[PET-OMAD-S (machine-learned potential)] SiSn (space group Pm, monoclinic): E_form = 0.1 eV per atom
[DFT-PBE] ScInGaN3 (space group P-3m1, trigonal): minimum optical phonon frequency ω_min at the Γ point (imaginary modes negative) = 70.47 cm⁻¹
[DFT (LDA)] HfZr2N3 (space group I4/mmm) (remark: doubtful: it includes the strain energy of another functional's geometry): E_form = -2.4 eV per atom
[DFT-PBEsol] orthorhombic CaCl2 (space group Pnnm, orthorhombic): minimum optical phonon frequency ω_min at the Γ point (imaginary modes negative) = 44.13 cm⁻¹